[r2SCAN-D4/SMD//B3LYP-D4] In–N bond breaking in In(NH2)2(NH3)-NHIn(NH2)2(NH3) (InN model cluster) by H2O2(aq) with its O–O bond retained, 1 M etchant, 3 more waters treated explicitly, bond from the metal to the incoming group forms first (remark: this method missed its lab check; the change with temperature is unreliable; the metal has fewer neighbors than in many solids, so may react far more easily than its film; the metal may hold too few waters; ωB97M-V's barriers on metals are below measured ones; forms with a further bridge, which can be much lower, were left out): log10 of the per-bond transition state theory rate in s⁻¹ at 80 °C in 1 M etchant = 6.1
[ωB97M-V/C-PCM//B3LYP-D4] reaction of HCl with AlCl2(H2O)–NHAl(OH)2(H2O) (model compound for AlN) that cleaves the Al–N linkage in aqueous solution, 3 additional explicit water molecules, 1 M preassociated etchant, incoming ligand binds to the metal first (remark: this method missed its lab check; the change with temperature is unreliable; a structure keeps a stray imaginary mode; the metal has fewer neighbors than in many solids, so may react far more easily than its film; the metal may hold too few waters; ωB97M-V's barriers on metals are below measured ones; forms with a further bridge, which can be much lower, were left out): decadic logarithm of the Eyring–Polanyi rate per bond in s⁻¹ at 80 °C with the pre-formed etchant complex at 1 mol dm⁻³ = 1.8
[ωB97M-V/C-PCM//B3LYP-D4] aqueous-phase scission of the yttrium–oxygen bond in Y(OH)F(H2O)-OY(OH)2(H2O) (a molecular model for Y2O3) by the OH⁻ ion, microsolvated by 3 additional H2O, c(etchant) = 1 mol/L, bond hydrolysis (remark: this method missed its lab check; the change with temperature is unreliable; the metal has fewer neighbors than in many solids, so may react far more easily than its film; the metal may hold too few waters; ωB97M-V's barriers on metals are below measured ones; forms with a further bridge, which can be much lower, were left out): log10 of the per-bond transition state theory rate in s⁻¹ at 80 °C in 1 M etchant = 8.2
[LC-ωPBE-D3(BJ)/SMD//B3LYP-D4] aqueous cleavage of the Si-O bond of SiF-O at a bridgehead of the cage Si(OSiH2O)3SiH (a cluster model of SiO2) by HF2⁻, microsolvated by 3 extra waters, 1 mol/L etchant, associative route (remark: this method missed its lab check; the change with temperature is unreliable): log10 of the per-bond transition state theory rate in s⁻¹ at 80 °C in 1 M etchant = 3.7
[ωB97M-V/C-PCM//B3LYP-D4] reaction in which the F⁻ anion, accompanied by the NH4⁺ cation, splits the Si–O bond of Si(CH3)2(OH)–OSi(OH)3 (a cluster model of a low-dielectric-constant organosilicate) in water, microsolvated by 3 additional H2O, c(preassociated etchant) = 1 mol/L, associative path (remark: this method missed its lab check; the change with temperature is unreliable): decadic logarithm of the Eyring–Polanyi rate per bond in s⁻¹ at 80 °C with the pre-formed etchant complex at 1 mol dm⁻³ = 1.1
[r2SCAN-D4/SMD//B3LYP-D4] the aqueous cleavage of the Ge-N bond of GeF3-NHGe(OH)3 (a cluster model of the oxidised surface of a nitride of Ge) by H3PO4, 3 further explicit waters, etchant at 1 mol/L, associative path (remark: this method missed its lab check; the change with temperature is unreliable): log10 of the per-bond transition state theory rate in s⁻¹ at 80 °C in 1 M etchant = 3.1, log10 of the per-bond transition state theory rate in s⁻¹ at 160 °C in 1 M etchant = 5.0
[PBE0-D3(BJ)/SMD//B3LYP-D4] aqueous oxidation of the Si-Si bond of SiF3-SiH2PH2 (a cluster model of phosphorus-doped silicon) by peracetic acid, microsolvated by 3 additional H2O, c(etchant) = 1 mol/L, oxidation in multiple steps (remark: this method missed its lab check; the change with temperature is unreliable): log10 of the per-bond transition state theory rate in s⁻¹ at 80 °C in 1 M etchant = 6.3
[r2SCAN-D4/SMD//B3LYP-D4] the aqueous cleavage of the Si-Si bond of Si(OH)3-SiH(SiH3)2 (a cluster model of silicon) by HF, 3 further explicit waters, etchant at 1 mol/L, associative path (remark: this method missed its lab check; the change with temperature is unreliable): log10 of the per-bond transition state theory rate in s⁻¹ at 80 °C in 1 M etchant = 2.8